Computed values

When the Σ33 (441)[1-10] symmetric tilt grain boundary in bcc Ta is calculated with DFT (r2SCAN) (remark: may depend on the cell's size), the distance from the centre of the largest interstitial void to the nearest atomic nucleus is 2.19 angstrom.
When the Σ3 (44-5)/(-2-27)[1-10] asymmetric tilt grain boundary in CsCl-type IrAl is calculated with DFT (r2SCAN), the distance from the centre of the largest interstitial void to the nearest atomic nucleus is 2.42 angstrom.